Simulation summary

* M-phase (P21/c) HfO2 (100) film with 2 layers of metal ions and vacuum on both sides, unpassivated: one-shot HSE06 on r²SCAN+rVV10 orbitals and geometries (remark: not checked against measurements) surface energy (mean of both faces) 1.68 J/m², energy relative to the bulk monoclinic (P21/c) phase 1429.7 meV per cation
* freestanding ZrO2 membrane with (110) faces and 6 cation layers, derived from the tetragonal P42/nmc polymorph, Miller indices referred to a 3.6 × 3.6 × 5.2 Å cell, 2 NH3 adsorbed per 26 Å² surface cell on each side: one-shot HSE06 on r²SCAN+rVV10 orbitals and geometries (remark: not checked against measurements; it may have no barrier to the lower form; only metastable) surface energy (mean of both faces, relative to the crystal and free NH3 at 0 K) 0.98 J/m², energy relative to the bulk monoclinic (P21/c) phase and free NH3 at 0 K 367.0 meV per cation, energy change from the bare film (per NH3 taken up, negative if favorable) -0.662 eV
* M-phase (P21/c) Hf0.5Zr0.5O2 (001) film with 8 layers of metal ions and vacuum on both sides, alternately stacked Hf and Zr planes, 2 F replacing one O at a coverage of 2 substitution(s) per 27 Å² cell on each face: r²SCAN on r²SCAN+rVV10 geometries (remark: not checked against measurements) surface energy (mean of both faces, relative to the crystal and free HF and H2O at 0 K) -1.10 J/m², energy relative to the bulk monoclinic (P21/c) phase and free HF and H2O at 0 K -227.8 meV per cation, energy of the crystal that it was cut from relative to the bulk monoclinic (P21/c) phase 0.3 meV per cation, energy change from the bare film (per O replaced by 2 F, taking up HF and giving off H2O, negative if favorable) -2.303 eV, magnitude of the difference between its faces' vacuum levels 0.08 eV